Simulation summary

DFT-HSE06 run on Zn4Cd2STe2Se3 in Cm, no. 8 finished: mean distance from Te to its 4 nearest neighbours = 2.665 Å, mean distance from Se to its 4 nearest neighbours = 2.545 Å
LDA (VWN) run on Cu2Pd7 in P-31m, no. 162, Zn(Cu) defect, Zn doping level: 25% finished: density of states within about 0.4 eV of the Fermi level = 1.208 states/eV per atom
WC run on ordered ScSe0.5S0.5 in R3m, no. 160, (11-20)-oriented surface, thickness t = 5.5 Å finished: work function = 3.4 eV
PBEsol+DMFT run on MnNi3 in I4/mmm, (100) surface, 5.3 Å film finished: largest lasting moment of a d shell in the paramagnet = 3.838 μB, largest instantaneous moment of a d shell = 3.932 μB
DFT-r2SCAN run on VWO4 in Pbcn, no. 60, (010)-oriented surface, thickness t = 5.5 Å (remark: not the ground state) finished: largest spin moment on one atom = 2.199 μB
HSEsol run on Sn2W2TeS7 in P1, no. 1 finished: density of states within about 0.4 eV of the Fermi level = 0.255 states/eV per atom
HSE12 run on NiCoIn2Sb2 in R3m, no. 160, (11-20)-oriented surface, thickness t = 8.7 Å finished: theoretical band gap = 0.0 eV
DFT-HSE06 run on FeNi3B2 in C2, Zn substituting for Ni (next to 4 B, 4 Fe and 7 Ni), 16.7% Zn finished: density of states within about 0.4 eV of the Fermi level = 0.249 states/eV per atom, spin polarisation near the Fermi level = -15.15 %, net spin moment of the cell = 5.245 μB, largest spin moment on one atom = 2.840 μB